Calculated properties

DD-r2SCAN run on α-quartz SiO2 [P3221, No. 154], Li–C defect pair (Li_i–C_O), most stable geometry for each charge state (remark: not checked against measurements) finished: V_rel (q = -1, EF = VBM) = 13.9 Å^3, ΔV_rel (q = -1, EF = EC) = -6.8 Å^3, rate of change of the formation energy with equibiaxial tensile strain in (001), charge -1, Fermi level at the top of the valence band = -56 meV/%, lowest slope of formation energy vs. tensile strain among defect orientations, uniaxial stress along [100], charge -1, Fermi level at the valence band maximum = -53 meV/%, max ∂E_form/∂ε for [100] uniaxial stress, tension positive, maximum taken over orientations, charge state q = -1, εF = VBM = -5 meV/%
DFT (r2SCAN) run on Ga-Zn-O in the amorphous phase (Ga:Zn at. ratio 1:5), Zn atom (bonded to 4 O; 3.24 Å from the defect) at interstitial H (charge +1; as a hydroxyl; nearest metals Zn at 2.4 Å, Zn at 2.6 Å, Zn at 3.1 Å, Ga at 3.1 Å and Zn at 3.1 Å) (remark: such values missed their lab check; a learned potential made the glass) finished: C_Q(⁶⁷Zn) = 9.0 MHz, ηQ = 0.06
DD-PBE0 on HSE06 geometries run on alpha-Al2O3, Ca–C defect pair (Ca_Al–C_Al), charge -3, spin 1/2, about C1 symmetry, nucleus: O with 4 Al at 1.85 to 1.99 Å, 2.39 Å from the atom with the most spin finished: isotropic hyperfine interaction with the oxygen-17 nucleus = -21.9 MHz, electron–nuclear dipolar coupling constant T for ¹⁷O (A∥ = A_iso + 2T) = -5.15 MHz, ¹⁷O nuclear quadrupole coupling e²Qq/h = 2.59 MHz, spin-up minus spin-down electron count in the atom's Voronoi cell = 0.031 electrons
DFT (r2SCAN) run on HfSiO4 [I41/amd], interstitial Ti (remark: this charge state isn't settled) finished: Bader charge of the Ti atom in charge state +1 = 1.39 e
r2SCAN+rVV10 run on (100)-oriented LiF surface, ligand transfer F* + SiH4 → H* + SiH3F, which hands H to a top Li atom (originally bonded to 5 F), 1.18 nm² surface cell (remark: this method missed its lab check on barriers; no saddle was found; the product has a lower form) finished: activation energy Ea, referenced to the adsorbed state = 3.74 eV, overall activation barrier including product desorption (maximum energy increase from any state to a subsequent one) = 3.74 eV
r2SCAN+rVV10 run on S diffusion along the coherent interface of Cu(111) with two sheets of h-BN, periodic interface cell with 1:1 surface cells, 0° between the lattices, BN strain 0.7% × 0.7% (remark: the same calculation in r2SCAN missed its lab check; an idealized interface) finished: migration energy of the S–vacancy pair on Cu sites along [-101] = 0.55 eV, migration energy of the S–vacancy pair on Cu sites along [1-21] = 0.55 eV, sulfur interstitial or interstitialcy migration barrier in the [-101] direction = 0.07 eV, sulfur interstitial or interstitialcy migration barrier in the [1-21] direction = 0.07 eV
r2SCAN+rVV10 run on Cl-covered Ge(110), neutral Te atom on Ge's site, 1.36 nm² cell (remark: includes the strain of a crowded layer; the dopant has lost some of that site's bonds) finished: ⟨d(Te–host)⟩ for Te in atomic layer 2 = 2.66 Å
PBEsol ΔSCF on r2SCAN geometries run on TiN(001)/a-ZrO2/TiN(001) MIM structure with 5.2 added oxygen atoms per nm², added O atom (bonded to 6 Ti at 2.19 to 2.21 Å; 4.3 Å into the electrode from the electrode's outer plane) at O on N's site (4.3 Å into the electrode from the electrode's outer plane) in a stack (remark: atoms' shifts narrowly missed their lab check; one small model of the interface; the shift's zero is unsure by a few tenths of an eV; includes this model's interface dipole) finished: shift in the oxygen 1s core-electron binding energy from its mean between 3 and 5.5 Å from the metal in defect-free amorphous ZrO2 = 1.47 eV, O 1s initial-state BE shift relative to the average for atoms between 3 and 5.5 Å from the metal in pristine amorphous ZrO2 = 2.07 eV, O 1s final-state shift relative to the mean line of defect-free amorphous ZrO2 between 3 and 5.5 Å from the metal = -0.60 eV
r2SCAN molecular dynamics run on adsorbate-free Mo(110), one impact of a neutral 5 eV Cl atom, normal incidence, impact parameters 0.87 Å to top-layer Mo and 0.84 Å to Mo at depth 2.1 Å, slab at 0 K, depth measured from the topmost host atom, positive inward (remark: one trajectory, not a mean) finished: projectile's kinetic energy 1.3 fs into the simulation = 7.11 eV, projectile's kinetic energy 11.1 fs into the simulation = 8.17 eV, projectile's kinetic energy 20.4 fs into the simulation = 8.78 eV, projectile's kinetic energy 32.3 fs into the simulation = 2.76 eV, projectile's kinetic energy 46.8 fs into the simulation = 4.24 eV, projectile's kinetic energy 59.9 fs into the simulation = 4.31 eV
TASK on r2SCAN geometries run on SiC (polytype 3C, space group F-43m, dopant Se, C-site dopant occupancy 6.25%, concentration 3.0×10²¹ cm⁻³), without spin-orbit coupling, periodic arrangement of neutral dopant atoms, undoped bulk r2SCAN cell dimensions (remark: the same calculation in HSE06 missed its lab check) finished: calculated ΔEg on doping (host-like band edges) = -0.268 eV
LAK on r2SCAN geometries run on P-substituted ZnO (P63mc, Zn-site dopant fraction 1.39%, dopant density 5.9×10²⁰ cm⁻³), periodic impurity array (q = 0), undoped r2SCAN latt. params., site sym. 3m, w/o SOC (remark: not checked against measurements) finished: number of free electrons donated by each dopant atom = 3
transition-state theory with Eckart tunneling on PBE0-D3(BJ)//ωB97X-D3(BJ) run on gas-phase protonolysis WOF4 + CH3CH(CH3)OH → WO(CH3CH(CH3)O)F3 + HF (remark: the same calculation in ωB97M-V missed its lab check on rates; overstated, as the saddle lies below the reactants) finished: log10 rate constant (cm3 molecule-1 s-1, 100 °C, high-P limit) = -14.2, log10 rate constant (cm3 molecule-1 s-1, 200 °C, high-P limit) = -14.4, log10 rate constant (cm3 molecule-1 s-1, 300 °C, high-P limit) = -14.5, log10 rate constant (cm3 molecule-1 s-1, 400 °C, high-P limit) = -14.6
CCSD(T)//ωB97X-D3(BJ) run on splitting of a free NbF4(NCO) molecule into neutral NbF3(NCO) and F fragments (remark: not checked against measurements) finished: 0 K bond dissociation energy = 5.22 eV
DFT-PBEsol run on AlN in the flat-layer P6_3/mmc-type hexagonal structure (planarity imposed), with Zn on 16.7% and Hf on 16.7% of cation sites, -3% biaxial strain relative to the wurtzite phase's (0001) plane, one Al32Zn8Hf8N48 SQS cell (remark: not checked against measurements) finished: a lattice parameter = 3.122 Å, cell length c = 4.972 Å
transition-state theory on r2SCAN+rVV10 run on (110) surface of RuAl with 6.0 terrace Cl per nm², etch step *RuCl3 + *Cl → RuCl4(g) (the Ru is an adatom, and takes Cl from the terrace), 1.00 nm² surface cell (remark: not checked against measurements; r2SCAN+rVV10's magnetism here may be an artefact; the products lie above the transition state; the saddle may be that of another motion) finished: base-10 logarithm of the rate constant over the barrier, in s⁻¹, at 25 °C = 10.6, base-10 logarithm of the rate constant over the barrier, in s⁻¹, at 250 °C = 11.3, base-10 logarithm of the rate constant over the barrier, in s⁻¹, at 600 °C = 11.7
DFT (r2SCAN) run on zinc blende GaAs, interstitial Zn (Zn_i), q = +1, spin S = 1/2 finished: on-site IFC of Zn (isotropic) = 4.8 eV/Å²